{"compound": "Tl3FeCl5 (thallium iron chloride)", "space_group": "Fmmm", "system": "V(Tl)^0 (14-fold site), supercell size: 36 atoms", "method": "r2SCAN", "net μ_spin per cell [μB]": 17, "largest local magnetic moment (spin contribution) [μB]": 3.594}
{"compound": "HfPt2O6 (hafnium platinum oxide)", "space_group": "P-31m", "system": "(10-11) surface plane, 12.5 Å thin film", "method": "r2SCAN", "surface energy σ [J/m2]": 1.6}
{"compound": "NbRhAl2", "system": "(110) film, about 8 Å thick (on the ordered crystal's own axes), with Ru for the outermost Al", "method": "HSE06", "E_vac − E_F [eV]": 4.8}
{"compound": "NaO2Cl", "space_group": "C2/c", "system": "(100) surface plane, 14.5 Å thin film", "method": "r2SCAN", "EA [eV]": 2.4}
{"compound": "LaPt intermetallic", "space_group": "Fm-3m", "system": "(110) surface plane, 4.2 Å thin film", "method": "rev-vdW-DF2", "surface energy σ [J/m2]": 1.1}
{"compound": "ScAgSe2 (scandium silver selenide)", "space_group": "P-421m", "system": "As(Se), 1 of 16 replaced", "method": "TASK", "calculated largest energy gap near the Fermi level [eV]": 1.039, "calculated electronic gap between occupied and empty levels [eV]": 0.000}
{"compound": "RbIrTe2", "space_group": "R-3m", "system": "(11-20) surface, 8.2 Å film", "method": "r2SCAN", "EA [eV]": 2.9}
{"compound": "ordered ZnS0.5Se0.25Te0.25", "space_group": "P3m1", "method": "r2SCAN", "a-axis length [angstrom]": 3.985, "cell length c [angstrom]": 26.18}
{"compound": "AlPS3Se", "space_group": "P1", "system": "As(S) (site 2 of 3), 1 of 18 replaced", "method": "r2SCAN+D3(BJ)-ATM", "remark": "doubtful: it includes the strain energy of another functional's geometry", "substitutional energy [eV]": 2.1}
{"compound": "Pt3Cu4 intermetallic", "space_group": "R3m", "system": "(11-20) surface plane, 4.0 Å thin film", "method": "PET-OMat-S (machine-learned potential)", "surface energy σ [J/m2]": 1.9}
{"compound": "CsK4CuO2Se", "space_group": "P4/mmm", "system": "F(O), 1 of 8 replaced", "method": "r2SCAN+D3(BJ)", "substitutional energy [eV]": -0.4}
{"compound": "In8GaSi", "space_group": "P1", "method": "HISS", "remark": "doubtful: the cell and its end members may not have kept one structure", "enthalpy of mixing ΔH_mix from the P-1 end members In4Ga and In4Si [meV per atom]": 13.39}